DFT results

Task: estimate the SCAN result for Pb₃GeO₈ (P2) (remark: doubtful: it includes the strain energy of another functional's geometry).
Answer: PbO₂–GeO₂ mixing energy (Pbcn endmembers as reference) 42.24 meV atom⁻¹